When tetragonal ordered Mg0.5Hg0.5GeAs2 (I-4) (-2.4% strain applied along the [001] axis) is calculated with PBEsol (remark: without LO-TO splitting), the highest Γ-point phonon frequency is 293 cm^-1.

When gamma′-TiCo3 ((110) biaxial strain, ε_∥ = +2.4%, ε_⊥ = 0) is calculated with r²SCAN (remark: doubtful; without LO-TO splitting), the highest Γ-point phonon frequency is 279 cm^-1.

When Al5P2As2Bi (R3m) is calculated with r2SCAN-L, the ΔH_f is -0.46 eV per atom.

When MgZn2O3 (P3m1) (+1% biaxial strain in the (0001) plane) is calculated with LDA, the E(ε) − E(0) is 1.928 meV per atom and the half-trace of the in-plane stress tensor (compression negative) is 2.714 GPa.

When orthorhombic ordered Ba0.25Sr0.5Ca0.25Se (Cmmm) is calculated with HSE06, the average distance from Sr to its 6 nearest neighbors is 3.143 Å.

When Cd3STeSe (Cm) is calculated with r²SCAN, the direction-averaged hole mass m_h (harmonic mean) is 0.253 m_0, the polycrystalline shear modulus in the Voigt-Reuss-Hill approximation is 15.22 GPa, the Young's modulus (Voigt–Reuss–Hill average) is 41.39 GPa, the ω_max(Γ) of the simulation cell is 265.6 cm^-1, the formation energy referenced to the P3m1 phases of Cd3STe2 and Cd3SSe2 is 4.258 meV per atom and the ν_H is 0.359.

When trigonal Ta2NbSi3C6 (P3m1) is calculated with PBEsol, the average volume per atom is 12.1 Å³ per atom.

When BClBrI (P21/m) (at 3 GPa) is calculated with PET-OMat-S+D3(BJ) (machine-learned potential) (remark: without LO-TO splitting), the highest Γ-point phonon frequency is 881 cm^-1.

We ran PBEsol on V2Mn (I4/mmm) and found that its average volume per atom is 11.9 Å³ per atom.

When orthorhombic InGa2Sb3 (Cmc2_1) is calculated with PBEsol, the bulk modulus K is 48 GPa.

When rhombohedral ordered Cd0.5Zn0.5S0.5Se0.5 (R3m) is calculated with r²SCAN, the average volume per atom is 24.0 Å³ per atom.

We ran PBEsol+SOC on rhombohedral KLu2FeO6 (R-3) and found that its calculated energy gap is 0.68 eV.